Relaxed structures from a DFT study of interstitial H near the interface of orthorhombic Hf0.5Zr0.5O2(100) on amorphous Al2O3

They can include metastable forms and reference structures, such as a clean host or a free molecule. Learned potentials proposed many of the starting structures, and made any amorphous part.

A periodic cell (Al108HHf50O362Zr50, net moment 1 μB), relaxed in HSE06:
571
Lattice="11.3553 11.343 0 -11.2586 11.343 0 0 0 24.4208" pbc="T T T"
O -7.692 8.175 0.119
O 3.615 8.174 0.114
O -3.768 8.669 0.102
O 7.536 8.671 0.105
O -6.827 10.779 0.095
O 4.481 10.778 0.094
O -5.056 12.943 0.094
O 6.254 12.941 0.101
O -4.148 15.308 0.053
O 7.158 15.309 0.062
O 1.382 3.394 0.166
O -2.679 6.103 0.17
O 1.428 14.736 0.17
O -6.558 15.837 0.23
O 4.748 15.837 0.234
O -2.63 17.447 0.174
O -1.235 10.072 0.387
O 10.073 10.072 0.393
O -0.173 6.458 0.512
O -9.502 10.991 0.52
O 1.807 10.991 0.515
O -2.283 13.53 0.491
O 9.02 13.528 0.489
O -0.124 17.802 0.518
Zr -4.9 11.116 0.945
Zr 6.409 11.112 0.948
Zr 4.143 6.385 1.053
Zr -9.351 12.984 1.133
Zr 1.957 12.982 1.133
Zr 4.192 17.727 1.057
Zr -2.439 4.249 1.15
Zr -0.208 8.312 1.226
Zr -2.393 15.592 1.15
Zr -0.159 19.656 1.232
Hf 1.074 5.065 1.415
Hf 1.123 16.408 1.42
Hf -3.753 7.212 1.504
Hf -8.063 9.734 1.462
Hf 3.244 9.732 1.458
Hf -1.393 11.961 1.549
Hf -5.722 14.388 1.464
Hf 5.585 14.387 1.468
Hf -3.704 18.556 1.506
Hf 9.914 11.961 1.553
O -7.484 13.174 1.804
O 3.823 13.173 1.805
O -3.156 10.961 1.959
O 8.151 10.962 1.964
O -0.661 4.05 2.079
O 1.534 8.612 2.068
O -0.614 15.397 2.081
O 1.582 19.956 2.077
O -5.382 6.187 2.238
O 5.924 6.191 2.239
O -1.86 7.927 2.418
O -1.811 19.27 2.422
O 0.412 1.146 2.49
O 2.792 5.649 2.517
O -6.224 10.222 2.463
O 5.083 10.22 2.462
O 0.46 12.491 2.488
O 2.842 16.992 2.523
O -3.956 14.762 2.563
O 7.352 14.758 2.567
O -7.454 8.007 2.736
O 3.853 8.006 2.729
O -5.208 12.568 2.705
O 6.096 12.565 2.711
O 1.623 3.405 2.785
O -2.943 5.671 2.795
O 1.67 14.75 2.791
O -2.896 17.016 2.802
O -0.757 10.297 2.866
O -0.709 21.64 2.877
O 0.376 6.419 3.089
O -4.21 8.553 3.097
O 7.099 8.553 3.102
O -8.661 10.953 3.116
O 2.645 10.954 3.111
O 0.426 17.763 3.098
O -1.866 13.123 3.208
O 9.442 13.123 3.21
O -6.38 15.303 3.213
O 4.927 15.301 3.215
Zr -2.515 9.661 3.702
Zr 8.794 9.655 3.711
Zr -6.914 11.981 3.724
Zr 4.39 11.979 3.724
Zr -0.161 2.892 3.778
Zr 2.106 7.434 3.782
Zr -0.116 14.238 3.78
Zr 2.159 18.775 3.788
Zr -4.717 5.13 3.862
Zr -4.671 16.477 3.864
Hf 3.071 4.087 4.112
Hf -1.424 6.371 4.074
Hf -5.979 8.652 4.086
Hf 5.325 8.65 4.083
Hf -10.505 10.898 4.103
Hf 0.799 10.901 4.095
Hf -3.702 13.192 4.077
Hf 7.606 13.185 4.08
Hf 3.121 15.43 4.115
Hf -1.376 17.714 4.081
O 0.946 8.868 4.643
O -3.578 11.123 4.627
O 7.734 11.118 4.636
O -8.068 13.37 4.631
O 3.243 13.371 4.632
O -1.286 4.343 4.67
O -5.849 6.62 4.708
O 5.458 6.623 4.713
O -1.241 15.687 4.672
O 1.005 20.208 4.657
O 0.153 1.284 5.126
O 2.413 5.829 5.115
O -2.091 8.106 5.084
O -6.612 10.394 5.114
O 4.696 10.391 5.112
O 0.2 12.63 5.123
O 2.467 17.172 5.124
O -2.037 19.448 5.091
O -4.319 14.885 5.184
O 6.989 14.879 5.185
O 1.319 3.544 5.405
O -3.206 5.832 5.38
O -7.743 8.125 5.383
O 3.552 8.127 5.365
O -0.933 10.377 5.433
O -5.448 12.646 5.374
O 5.862 12.638 5.382
O 1.37 14.891 5.413
O -3.158 17.177 5.392
O -0.872 21.712 5.45
O -0.175 6.582 5.8
O -4.675 8.865 5.798
O 6.629 8.864 5.805
O -9.206 11.096 5.83
O 2.099 11.1 5.821
O -2.413 13.384 5.825
O 8.895 13.374 5.827
O -6.909 15.649 5.837
O 4.402 15.645 5.842
O -0.121 17.921 5.812
Zr -2.563 4.083 6.412
Zr 4.219 6.371 6.403
Zr -0.312 8.64 6.393
Zr -4.797 10.905 6.387
Zr 6.51 10.898 6.395
Zr -9.304 13.13 6.406
Zr 2.004 13.128 6.406
Zr -2.51 15.43 6.419
Zr 4.281 17.708 6.406
Zr -0.246 19.973 6.407
Hf 0.948 5.137 6.716
Hf -3.547 7.424 6.713
Hf -8.044 9.699 6.743
Hf 3.262 9.7 6.731
Hf -1.279 11.964 6.723
Hf 10.027 11.959 6.727
Hf -5.765 14.226 6.745
Hf 1.017 16.488 6.725
Hf -3.506 18.767 6.726
Hf 5.542 14.215 6.751
O -0.734 3.971 7.303
O -5.227 6.265 7.26
O 6.071 6.275 7.273
O 1.521 8.613 7.283
O -3 10.841 7.314
O 8.314 10.827 7.324
O -7.477 13.078 7.309
O 3.831 13.065 7.313
O -0.677 15.347 7.313
O 1.588 19.94 7.304
O 0.457 1.109 7.731
O 2.715 5.671 7.694
O 0.505 12.466 7.727
O 2.786 17.016 7.707
O -1.786 7.963 7.76
O -6.253 10.213 7.795
O 5.04 10.216 7.787
O -4.001 14.771 7.763
O 7.312 14.752 7.761
O -1.738 19.297 7.764
O -2.859 5.673 7.988
O -7.4 7.961 8.004
O 3.896 7.955 7.963
O -0.677 10.226 8.021
O -5.115 12.507 8.036
O 6.193 12.491 8.05
O -2.817 17.022 8.004
O -0.611 21.541 8.04
O 1.606 3.386 8.053
O 1.664 14.738 8.058
O 0.349 6.277 8.428
O -4.135 8.524 8.453
O 7.163 8.526 8.478
O -8.607 10.822 8.495
O 2.692 10.809 8.491
O -1.85 13.126 8.479
O 9.456 13.104 8.491
O -6.355 15.342 8.488
O 4.954 15.327 8.492
O 0.444 17.648 8.451
Zr -4.677 5.154 9.013
Zr 2.078 7.384 8.96
Zr -6.858 11.925 9.047
Zr -4.638 16.511 9.024
Zr 2.193 18.721 9.006
Zr -0.195 2.858 9.052
Zr -2.456 9.722 9.081
Zr 8.852 9.704 9.08
Zr 4.442 11.906 9.051
Zr -0.137 14.199 9.051
Hf -10.471 10.817 9.291
Hf 0.827 10.801 9.296
Hf -1.355 17.722 9.347
Hf 3.102 3.984 9.37
Hf -1.432 6.402 9.357
Hf -5.91 8.578 9.413
Hf 5.35 8.553 9.409
Hf -3.649 13.2 9.417
Hf 7.659 13.178 9.429
Hf 3.156 15.332 9.378
O -5.917 6.536 9.833
O 5.348 6.544 9.855
O 0.827 8.8 9.865
O -8.05 13.303 9.949
O 1.02 20.154 9.92
O -1.214 4.37 10.011
O 7.73 11.149 10
O -3.591 11.177 9.976
O 3.266 13.299 9.952
O -1.17 15.709 9.996
O 2.393 5.697 10.226
O 2.513 17.069 10.244
O 0.208 1.184 10.299
O 0.256 12.529 10.299
O -4.212 14.949 10.34
O 7.085 14.923 10.343
O -2.024 8.126 10.42
O -1.89 19.463 10.42
O -3.239 5.88 10.546
O 3.265 8.069 10.545
O -6.555 10.343 10.513
O 4.77 10.298 10.528
O -1.013 10.447 10.636
O 10.333 10.431 10.641
O -3.163 17.248 10.57
O 1.306 3.45 10.717
O -7.761 8.059 10.671
O -5.51 12.707 10.717
O 5.803 12.666 10.726
O 1.376 14.808 10.723
O -4.529 8.903 11.017
O 6.843 8.837 11.059
O -0.21 6.616 11.174
O -9.19 10.914 11.199
O 2.122 10.894 11.17
O -2.358 13.375 11.159
O 8.949 13.359 11.169
O -6.895 15.597 11.215
O 4.428 15.574 11.233
O -0.118 17.951 11.19
Zr -9.378 12.891 11.535
Zr 1.934 12.859 11.529
Zr 3.971 6.334 11.568
Zr -0.246 8.761 11.643
Zr 4.164 17.618 11.641
Zr -0.13 20.114 11.645
Zr -2.686 4.157 11.654
H 5.856 7.63 11.705
Zr 6.543 10.831 11.718
Zr -4.787 10.876 11.705
Zr -2.616 15.493 11.651
Hf 0.766 5.042 11.854
Hf 0.872 16.389 11.888
Hf -3.429 7.42 11.963
Hf -3.178 18.768 12.001
Hf -7.897 9.541 12.124
Hf 3.435 9.462 12.096
Hf -1.245 11.957 12.176
Hf 10.072 11.953 12.177
Hf -5.943 14.106 12.22
Hf 5.375 14.058 12.221
O -5.398 6.838 12.347
O 6.002 6.877 12.34
O -0.789 15.47 12.647
O -0.868 4.12 12.664
O 2.282 5.946 12.717
O -2.865 10.691 12.714
O 8.463 10.666 12.73
O 2.417 17.275 12.737
O 1.5 8.533 12.794
O -7.847 13.334 12.765
O 3.464 13.318 12.763
O 1.583 19.882 12.8
O 0.39 1.647 12.929
O 0.441 12.987 12.928
O 7.15 14.705 12.963
O -4.16 14.751 12.958
O -2.996 5.705 13.096
O -1.631 8.093 13.129
O -0.175 10.364 13.103
O -2.895 17.055 13.114
O -0.112 21.704 13.118
O 5.27 9.725 13.231
O -6.093 9.81 13.193
O 6.151 12.222 13.214
O -5.145 12.272 13.211
O -1.502 19.439 13.153
O -7.477 7.711 13.442
O 3.835 7.659 13.394
O -3.916 8.257 13.833
O -1.871 1.966 13.914
O 1.359 3.877 13.916
Al -5.671 7.794 13.903
Al 5.665 7.844 13.93
O 7.458 8.228 13.87
O -8.423 10.448 13.908
O 2.912 10.42 13.873
O -1.835 13.339 13.896
Al -0.287 14.33 13.941
O 1.421 15.221 13.915
Al -0.338 2.983 13.951
Al 2.088 7.161 14.049
Al -2.635 9.513 14.08
Al 8.706 9.52 14.117
O 4.463 15.139 14.141
O -6.849 15.155 14.131
Al 2.175 18.504 14.061
Al 2.886 2.916 14.192
Al 1.229 9.918 14.171
Al 2.939 14.244 14.187
Al 1.267 21.266 14.21
Al -3.346 14.089 14.358
Al 7.977 14.067 14.364
O 0.302 6.389 14.503
O 0.384 17.719 14.488
Al -3.622 5.743 14.746
O 5.943 6.098 14.741
Al -1.136 7.369 14.745
O -5.374 6.079 14.798
Al -4.852 11.68 14.837
Al 6.46 11.661 14.848
Al -3.553 17.115 14.755
Al -1.035 18.713 14.78
Al -7.076 9.95 15.011
Al 4.223 9.95 15.019
Al 4.479 5.199 15.177
Al 4.529 16.509 15.208
O 2.758 5.826 15.34
O 1.609 8.437 15.284
O 7.793 10.549 15.288
O -3.524 10.555 15.267
O 1.638 19.774 15.298
O -3.209 4.141 15.411
Al 0.961 4.969 15.405
O -1.273 9.065 15.401
O -3.167 15.503 15.416
Al 1.025 16.303 15.411
O 2.817 17.16 15.363
O -1.205 20.411 15.425
O -6.021 8.527 15.498
O 5.264 8.512 15.524
O 7.057 13.146 15.493
O -4.251 13.161 15.494
O -0.503 3.873 15.593
O 0.797 10.975 15.625
O 2.4 13.442 15.552
O -8.904 13.454 15.559
O -0.45 15.219 15.586
O -2.392 6.608 15.735
O -10.517 10.984 15.65
O -6.23 11.324 15.811
O 5.079 11.316 15.818
O -2.304 17.951 15.752
O -8.053 9.932 16.53
O 3.247 9.944 16.535
Al 1.721 12.24 16.509
Al -9.587 12.255 16.516
Al -0.278 9.971 16.576
Al -0.224 21.323 16.61
Al -1.938 3.995 16.657
Al -1.886 15.343 16.652
O 4.46 4.919 16.933
Al 2.217 8.644 16.949
Al -5.177 8.153 17.006
Al 6.128 8.151 17.026
Al -3.083 10.307 16.959
Al 8.222 10.307 16.985
O 4.499 16.237 16.962
Al 2.27 19.985 16.959
O 1.175 5.231 17.223
Al -3.923 13.335 17.189
Al 7.382 13.333 17.19
O 1.221 16.571 17.231
O -2.222 2.331 17.272
O -3.442 8.635 17.335
O 7.864 8.632 17.348
O -2.173 13.68 17.267
O -4.655 6.466 17.436
O -1.479 10.911 17.435
O -4.595 17.801 17.414
Al 2.928 5.666 17.473
O 9.825 10.91 17.461
Al -6.957 11.001 17.496
Al 4.349 11.005 17.504
Al 2.975 17.004 17.487
Al -2.748 6.883 17.677
O 0.53 12.726 17.748
Al -2.69 18.224 17.687
O 0.481 1.389 17.758
O 3.092 7.385 17.773
O 0.718 9.167 17.804
O -3.939 11.644 17.762
O 7.363 11.645 17.772
O 3.139 18.723 17.782
O 0.776 20.513 17.824
O -5.956 9.42 17.936
O 5.352 9.426 17.943
O -8.465 11.973 17.861
O 2.845 11.981 17.861
O -4.81 14.57 17.888
O 6.504 14.574 17.883
Al -5.313 16.205 17.903
Al 5.994 16.207 17.915
O -2.322 5.08 17.99
O -2.265 16.423 17.994
Al -1.185 1.216 18.198
Al -1.137 12.555 18.184
O -0.975 7.147 18.263
O -0.921 18.493 18.271
Al 0.219 5.85 18.596
Al 0.268 17.191 18.605
O -6.193 11.651 19
O 5.112 11.653 19.01
Al -9.612 12.421 19.182
Al 1.693 12.421 19.177
O 3.109 5.34 19.295
Al 0.045 8.336 19.305
O 3.153 16.684 19.308
Al 0.099 19.678 19.319
O 1.216 6.997 19.488
Al -4.369 11.447 19.473
Al 6.936 11.453 19.483
O 1.265 18.337 19.499
Al -6.312 9.213 19.619
Al 4.995 9.219 19.626
O -3.324 6.807 19.727
O -5.395 16.286 19.669
O 5.911 16.283 19.681
O -3.276 18.15 19.723
O -1.129 2.096 19.772
O 1.667 2.834 19.756
O -0.458 4.722 19.769
Al 3.055 7.241 19.76
O -8.088 9.195 19.847
O 3.22 9.197 19.846
O -1.081 13.434 19.764
O 1.713 14.176 19.755
O -0.41 16.064 19.777
Al 3.104 18.582 19.771
O -6.317 7.476 19.876
O 4.994 7.478 19.865
Al -2.268 5.135 19.959
O -10.779 11.184 19.993
O 0.527 11.182 19.985
Al -2.219 16.475 19.962
O -1.472 8.899 20.141
O -2.515 11.498 20.063
O 8.793 11.503 20.068
O -1.423 20.244 20.147
Al 3.041 3.88 20.247
O -3.189 3.697 20.322
Al 6.309 6.46 20.348
O -6.818 14.18 20.334
O 4.487 14.181 20.345
O -3.141 15.036 20.318
Al 3.086 15.221 20.254
Al 0.069 3.187 20.41
Al -4.998 6.46 20.351
O -4.91 10.021 20.366
O 6.399 10.023 20.371
Al -6.813 12.424 20.446
O -4.467 12.977 20.365
O 6.841 12.981 20.373
Al 0.114 14.524 20.409
O -8.493 11.88 20.512
O 2.809 11.881 20.512
Al 4.487 12.426 20.452
Al -4.99 14.725 20.474
Al 6.317 14.727 20.489
Al -2.676 13.304 20.642
Al 8.632 13.31 20.647
Al -1.068 10.591 20.666
Al 10.239 10.593 20.672
Al -9.251 10.236 20.755
Al 2.052 10.236 20.752
O 0.825 8.935 20.975
O 0.875 20.279 20.982
Al -2.399 7.697 21.149
Al -2.351 19.04 21.151
O -1.984 5.991 21.567
O -1.939 17.334 21.568
O 3.039 7.168 21.808
O 3.085 18.511 21.816
O 2.497 4.293 21.937
O 2.54 15.635 21.943
O -3.566 8.713 22.037
O 7.742 8.711 22.04
O -6.263 11.645 21.972
O 5.039 11.645 21.976
O 0.198 2.754 22.122
O -4.886 6.259 22.087
Al -4.995 10.299 22.116
Al 6.309 10.302 22.121
O 0.243 14.093 22.122
O -4.841 17.603 22.084
O -5.035 14.874 22.287
O 6.277 14.872 22.298
O 0.466 6.358 22.448
Al 0.266 8.115 22.413
O -8.524 10.092 22.424
O 2.781 10.091 22.421
O -1.017 10.559 22.418
O 10.29 10.558 22.424
O -2.536 13.408 22.41
O 8.775 13.408 22.414
Al 0.315 19.458 22.42
O 0.513 17.701 22.453
Al 2.124 5.902 22.648
O -6.011 8.891 22.567
O 5.295 8.891 22.563
Al 2.17 17.245 22.654
Al -7.713 8.549 22.811
Al 3.592 8.549 22.805
Al 1.775 2.977 22.916
O -1.445 7.983 22.9
Al 1.817 14.319 22.919
O -1.396 19.325 22.905
Al -4.712 7.782 23.117
Al 6.593 7.782 23.117
Al -7.626 11.483 23.108
Al 3.676 11.481 23.111
Al -1.248 5.999 23.296
Al -1.201 17.343 23.299
Al -1.132 2.469 23.427
Al -2.467 9.577 23.411
Al 8.84 9.576 23.414
O -3.891 10.862 23.405
O 7.416 10.863 23.407
O -8.542 12.942 23.391
O 2.763 12.942 23.392
Al -3.979 13.848 23.393
Al -1.088 13.811 23.427
Al 7.337 13.846 23.406
Al -5.206 16.331 23.413
Al 6.103 16.331 23.418
O -1.272 4.224 23.785
O 0.804 8.937 23.838
Al 0.234 10.675 23.825
O -1.225 15.567 23.784
O 0.854 20.28 23.845
Al 0.283 22.018 23.831
O -0.178 1.093 24.239
O -0.131 12.435 24.236
O -5.386 6.687 24.341
O 5.922 6.685 24.339
O 2.424 5.827 24.375
O 2.471 17.17 24.38
